At the HSE06 level, BaCdAu2Ga (I-4m2) shows a calculated band gap of 0.00 eV.

At the HSE06 level, tetragonal Ru2NiGa (P4/mmm) shows a calculated band gap of 0.00 eV.

At the rMS-RPBEl level, Pb2Cd3STe4 (R3m) shows a calculated band gap of 1.13 eV.

At the r²SCAN+rVV10 level, tetragonal MnCo2CuN (P4/mmm) shows a calculated band gap of 0.00 eV.

According to PBEsol+SOC, MgHfCu2 (P4/mmm) has a calculated band gap of 0.00 eV.

According to HSE06, trigonal PdAgNiSn2 (P3m1) has a calculated band gap of 0.00 eV.

According to GW (G₀W₀@PBE), cubic NaCaP (F-43m) has a calculated band gap of 2.84 eV.

At the v2-sregTM level, ZnPbAs2 (R3m) (on the lattice of ZnSnAs2) shows a calculated band gap of 0.00 eV.